Simulation summary

Task: estimate the PBEsol result for Ge3Si2C in Cm (+3% shear strain between [001] and [010]).
Answer: shear stress 1.235 GPa